| compound | space group | case | method | remark | result | measured |
|---|---|---|---|---|---|---|
| Ga₂SbBi | P4̄m2, tetragonal | germanium incorporated on the bismuth sublattice, 1 out of 8 | r²SCAN | - | lattice constant a 4.370 Å; lattice constant c 6.244 Å; mean distance from the doped site to its 4 nearest neighbours 2.463 Å; change in volume per atom -2.307 % | - |
| BeAg₂SiSe₄ | I4̄, tetragonal | tellurium incorporated on the selenium sublattice, 1 out of 16 | HSE06 | - | lattice constant a 5.934 Å; lattice constant c 10.35 Å; mean distance from the doped site to its 4 nearest neighbours 2.604 Å; change in volume per atom 1.484 % | - |
| Mg2YAs2 | - | (11-20) film, about 11 Å thick (on the ordered crystal's own axes) | PBEsol | - | lattice constant a 6.833 Å; lattice constant b 7.438 Å; mean distance to the nearest neighbour 2.669 Å; height between the outermost atoms 8.798 Å | - |
| La₂RuZn₄ | P4/nmm, tetragonal | - | r²SCAN | - | lattice constant a 7.153 Å; lattice constant c 5.447 Å; density 7.630 g/cm³; mean distance to the nearest neighbour 2.644 Å; shortest distance between two atoms 2.476 Å | - |
| Ga₂Al₃As₃Sb₂ | I4̄m2, tetragonal | - | HSE06 | - | lattice constant a 4.158 Å; lattice constant c 29.38 Å; density 4.503 g/cm³; mean distance to the nearest neighbour 2.532 Å; shortest distance between two atoms 2.490 Å | - |
| AgGaSe₂O₈ | C2/m, monoclinic | sulfur incorporated on the selenium sublattice, 1 out of 8 | r²SCAN | - | lattice constant a 8.114 Å; lattice constant b 5.370 Å; lattice constant c 7.272 Å; mean distance from the doped site to its 4 nearest neighbours 1.484 Å; change in volume per atom -0.857 % | - |
| Au₂Zn₃Sn₂ | P6₃/mmc, hexagonal | - | r²SCAN | - | lattice constant a 4.495 Å; lattice constant c 15.79 Å | - |
| YMnAlS4 | Imma | Ga substituting for Al, 1 in 4 | r²SCAN | not the ground state | lattice constant a 7.491 Å; lattice constant b 7.564 Å; lattice constant c 10.58 Å; mean distance from the doped site to its 4 nearest neighbours 2.317 Å; change in volume per atom 0.191 % | - |
| Ir₃S₈ | R3̄, rhombohedral | nitrogen incorporated on the sulfur sublattice (3-fold site), 1 out of 24 | r²SCAN | - | lattice constant a 7.947 Å; lattice constant c 9.880 Å; mean distance from the doped site to its 3 nearest neighbours 2.046 Å; change in volume per atom -2.182 % | - |
| GaAl3PAs3 | Pmm2 | Hg substituting for Ga, 1 in 4 | r²SCAN | - | lattice constant a 4.004 Å; lattice constant b 7.973 Å; lattice constant c 5.639 Å; mean distance from the doped site to its 4 nearest neighbours 2.574 Å; change in volume per atom 1.247 % | - |
| hexagonal Ga2S3 | P61 | Au substituting for Ga (site 1 of 2), 1 in 12 | HSE06 | - | lattice constant a 6.523 Å; lattice constant c 18.25 Å; mean distance from the doped site to its 4 nearest neighbours 2.636 Å; change in volume per atom 0.547 % | - |
| Sc₄AsSe₃ | I4/mmm, tetragonal | phosphorus incorporated on the arsenic sublattice, 1 out of 4 | r²SCAN | - | lattice constant a 5.450 Å; lattice constant c 10.99 Å; mean distance from the doped site to its 6 nearest neighbours 2.608 Å; change in volume per atom -0.544 % | - |
| W₂Ir₃Co₃ | P6̄m2, hexagonal | rhodium incorporated on the iridium sublattice, 11.1% Rh-doped | PBEsol | - | lattice constant a 5.343 Å; lattice constant c 4.180 Å; mean distance from the doped site to its 12 nearest neighbours 2.636 Å; change in volume per atom -0.243 % | - |
| MnV₂O₄ | I4₁/amd, tetragonal | cobalt incorporated on the vanadium sublattice, 1 out of 8 | r²SCAN | not the ground state | lattice constant a 6.034 Å; lattice constant c 8.423 Å; mean distance from the doped site to its 6 nearest neighbours 2.100 Å; change in volume per atom 0.252 % | - |
| 1T-titanium(IV) telluride | - | bismuth incorporated on the titanium sublattice, 1 out of 9 | r²SCAN+D3(BJ) | - | lattice constant a 3.871 Å; lattice constant c 6.518 Å; mean distance from the doped site to its 6 nearest neighbours 3.004 Å; change in volume per atom 4.375 % | - |
| Y₃Sc₂InN₆ | C2/m, monoclinic | hafnium incorporated on the yttrium sublattice (site 1 of 2), 1 out of 9 | r²SCAN | - | lattice constant a 10.52 Å; lattice constant b 4.734 Å; lattice constant c 6.644 Å; mean distance from the doped site to its 6 nearest neighbours 2.244 Å; change in volume per atom -1.578 % | - |
| L12 Fe₃Ge | - | arsenic incorporated on the germanium sublattice, 1 out of 8 | r²SCAN | - | lattice constant a 3.669 Å; mean distance from the doped site to its 12 nearest neighbours 2.602 Å; change in volume per atom 0.219 % | - |
| NbMoSn₄ | I4/mcm, tetragonal | lead incorporated on the tin sublattice, 1 out of 16 | r²SCAN | - | lattice constant a 6.845 Å; lattice constant c 11.25 Å; mean distance from the doped site to its 13 nearest neighbours 3.282 Å; change in volume per atom 0.592 % | - |
| Sn5Ge5Si6 | Cm | Sb substituting for Ge (site 2 of 5), 10% Sb | r²SCAN | - | lattice constant a 28.14 Å; lattice constant b 4.186 Å; lattice constant c 7.212 Å; mean distance from the doped site to its 4 nearest neighbours 2.679 Å; change in volume per atom 1.841 % | - |
| Mg₂TiRh₄In | P4/mmm, tetragonal | gallium incorporated on the indium sublattice, 1 out of 4 | r²SCAN | - | lattice constant a 4.355 Å; lattice constant c 6.245 Å; mean distance from the doped site to its 14 nearest neighbours 2.841 Å; change in volume per atom -1.405 % | - |
| PdPt2Sb2 | R-3m | Si substituting for Sb, 1 in 14 | r²SCAN | - | lattice constant a 3.998 Å; lattice constant c 21.35 Å; mean distance from the doped site to its 6 nearest neighbours 2.451 Å; change in volume per atom -1.255 % | - |
| KAgF6 | R-3m | Hg substituting for Ag, 1 in 4 | r²SCAN | - | lattice constant a 7.574 Å; lattice constant c 7.162 Å; change in volume per atom 1.236 % | - |
| calcium metagermanate perovskite | Pnma, orthorhombic | zinc incorporated on the germanium sublattice, 1 out of 8 | r²SCAN | - | lattice constant a 5.320 Å; lattice constant b 7.483 Å; lattice constant c 5.294 Å; mean distance from the doped site to its 6 nearest neighbours 2.012 Å; change in volume per atom 1.741 % | - |
| V₂Se | P4/nmm, tetragonal | iodine incorporated on the selenium sublattice, 1 out of 8 | r²SCAN+D3(BJ) | - | lattice constant a 3.142 Å; lattice constant c 9.760 Å; mean distance from the doped site to its 5 nearest neighbours 2.789 Å; change in volume per atom 3.807 % | - |
| La₄Zn₃Bi₈ | Fmm2, orthorhombic | - | PBEsol | - | lattice constant a 9.190 Å; lattice constant b 9.190 Å; lattice constant c 20.05 Å | - |
| double perovskite K₂LiAlH₆ | - | - | PBEsol | - | lattice constant a 7.713 Å; density 1.711 g/cm³; mean distance to the nearest neighbour 2.001 Å; mean distance from K to its 12 nearest neighbours 2.731 Å | K2LiAlH6 (R-3m): density 1.571 g/cm³ |
| InAl₇P₆As₂ | Cm, monoclinic | - | HSE06 | - | lattice constant a 25.83 Å; lattice constant b 3.940 Å; lattice constant c 6.827 Å | - |
| CoRhAs₂ | P2₁/m, monoclinic | - | r²SCAN | - | lattice constant a 5.475 Å; lattice constant b 3.528 Å; lattice constant c 5.955 Å; density 9.001 g/cm³; mean distance to the nearest neighbour 2.347 Å; β of the conventional cell 90.25 ° | - |
| RbCaCO3F | P-6m2 | - | HSE06 | - | lattice constant a 5.170 Å; lattice constant c 4.593 Å; density 3.195 g/cm³; mean distance to the nearest neighbour 1.795 Å; shortest distance between two atoms 1.279 Å | - |
| UMn₄P₂ | P4₂/mnm, tetragonal | - | PBEsol | - | lattice constant a 6.964 Å; lattice constant c 3.574 Å; density 9.957 g/cm³; mean distance to the nearest neighbour 2.345 Å; shortest distance between two atoms 2.275 Å | - |
| In₅Se | Cm, monoclinic | - | PBEsol | - | lattice constant a 11.96 Å; lattice constant b 3.851 Å; lattice constant c 7.992 Å; density 6.875 g/cm³; mean distance to the nearest neighbour 2.933 Å; β of the conventional cell 121.0 ° | - |
| Mg₃Au₂In | Pmc2₁, orthorhombic | - | r²SCAN | - | lattice constant a 4.415 Å; lattice constant b 8.537 Å; lattice constant c 6.248 Å | - |